Simulation summary

phonons at Γ and the response to a field (r²SCAN+rVV10) gives cotunnite (PbCl2) (Pnma) (temperature: 300, carriers: holes, doping: 19) a zero-frequency dielectric constant ε(0) given to AMSET of 31.7 and an effective phonon energy for polar optical scattering of 23 meV.
r²SCAN, from the optical spectrum gives LiMgGa (P63/mmc) a free-carrier plasma frequency ωp of 6.64 eV.
r²SCAN+rVV10 gives Tl3Cs3As2 (R-3m) a site magnetic moment (max.) of 0.66 μ_B, a spontaneous magnetization of 0.08 T, an absolute spin polarisation at the Fermi level of 64 % and a min(E_non-FM) − EFM of 4 meV per magnetic atom.
DFT (PBEsol) predicts that SnTiS2 (R-3m) has an electrical resistivity of a square nanowire 8 nm wide at 300 K of 38.3 μΩ cm.
DFT (PBEsol) predicts that SnRhPa (F-43m) has a calculated energy band gap of 0.1 eV.
DFT (r2SCAN) predicts that AgZnF3 (R-3c) has a formation energy from the elements of -2.0 eV/atom.
DFT (r2SCAN) predicts that SrCu2As2 (I4/mmm) has a formation energy from the elements of -0.6 eV/atom.
DFT (r2SCAN) predicts that Be22Hf6B (Fm-3m) has a magnetic moment of 0.0 μ_B/atom.
anisotropic Eliashberg theory in PBEsol predicts that CuAl2-type In2Cu (I4/mcm) has a Tc obtained by solving the anisotropic Eliashberg equations of 0.6 K.
In experiments on Sb2O3 (senarmontite, Fd-3m), the band gap is 4.2 eV. hybrid DFT (HSE06) gives antimony trioxide (Pmn2_1) a calculated energy band gap of 3.7 eV.
DFT (r2SCAN) predicts that PtPbSe (P3_121) has a formation energy from the elements of -0.5 eV/atom.
r²SCAN+rVV10 gives Ba2NHI2 (P2_1/c) a ρ_calc of 4.75 g/cm3 and a cohesive energy of the solid of 3.91 eV/atom.
r²SCAN, from the optical spectrum gives Mo3Si2 (P4/mbm) a free-carrier plasma frequency ωp of 4.54 eV.
DFT (r2SCAN) gives VB3 (P6/mmm) a magnetic moment of 0.0 μ_B/atom.
r²SCAN+rVV10 predicts that SrBa2Br6 (I4/mmm) has a formation energy from the elements of -2.5 eV/atom.
DFT (r2SCAN) gives Sr2H2IBr (P4mm) a volume of 24 Å^3/atom.
r²SCAN+rVV10 gives Mg3BiBr3 (Pm-3m) an electron effective mass for density of states calculations of 0.43 m_e, an electron effective mass in the lightest direction of 0.28 m_e, an electron effective mass in the heaviest direction of 0.28 m_e, a vertical energy gap from the conduction band edge to the next band up of 0.00 eV, a hole DOS mass of 1.49 m_e and a smallest principal effective mass of holes of 0.62 m_e.
DFT (r2SCAN) gives beryllium titanate (Cc) a ρ_calc of 2.96 g/cm3 and a cohesive energy of the solid of 6.47 eV/atom.
DFT (r2SCAN) predicts that Na3K3H2Te2 (R-3m) has a magnetic moment of 0.0 μ_B/atom.
DFT (r2SCAN) predicts that PbLi2SiO4 (Pmn2_1) has a magnetic moment of 0.0 μ_B/atom.
r²SCAN+rVV10 gives SrTe2Br (Cmcm) a ρ_calc of 5.57 g/cm3, a decomposition energy ΔEd (compound minus competing phases) of 39 meV atom⁻¹, a cohesive energy of the solid of 3.49 eV/atom and an electronic DOS g(EF) of 0.17 per eV per atom.
r²SCAN, at 300 K with vibrations predicts that Hf2Zr3Ir3N (P63/mcm) has a V(300 K) from r2SCAN with phonon contributions of 17.16 Å^3/atom.
In the lab, Cs2O (anti-CdCl2 type, R-3m) shows a formation enthalpy of -346 kJ/mol. r²SCAN+rVV10 gives cesium oxide (P-31m) a formation energy from the elements of -1.1 eV/atom.
PBEsol, at 300 K with vibrations gives Gd3B2N4 (Immm) a finite-temperature volume V at 300 K (DFT-PBEsol, vibrations included) of 12.17 Å^3/atom.
phonons alone in PBEsol, at 300 K gives Al6Zn3Ni2Ba (P6/mmm) an electron mean free path at 300 K of 10.1 nm.
r²SCAN+rVV10 gives HfSI (P4_2/mmc) a ρ_calc of 7.19 g/cm3, a decomposition energy ΔEd (compound minus competing phases) of 29 meV atom⁻¹, a cohesive energy of the solid of 5.17 eV/atom and an electronic DOS g(EF) of 0.40 per eV per atom.
DFT (r2SCAN) gives BaMg5 (P6/mmm) a solar absorptance of a flat surface of 29 %, a negative of the ratio of the real to the imaginary part of the permittivity at 250 nm of 2.25, a R at 250 nm of 71 %, a visible light transmittance of a film 10 nm thick of 27 %, a polarization contrast in reflectance at 250 nm of 5 points and an intermediate-to-maximum principal plasma frequency ratio of 0.85.
rev-vdW-DF2 predicts that Hf2PbH2 (P-3m1) has a formation energy from the elements of -0.2 eV/atom.
r²SCAN+rVV10 predicts that GaTeF (Cmce) has a volume of 26 Å^3/atom.
r²SCAN+D4 predicts that WCuLiSe4 (I222) has a smallest separation ΔE_min to the next band for near-edge hole states of 0.21 eV, a smallest principal effective mass of holes of 0.84 m_e, a vertical energy spacing from the valence band edge to the next band below of 0.80 eV, an in-plane hole effective mass anisotropy (max/min) of 59.5 and a hole effective mass along the lightest in-plane direction of 0.84 m_e.
DFT (r2SCAN) gives ZrNi2Al5 (I4/mmm) a 300 K resistivity of 8-nm-wide square nanowires calculated with the r²SCAN functional of 26.2 μΩ cm.
r²SCAN+D4 gives WSe4 (Cm) an average electron effective mass of 0.60 m_e.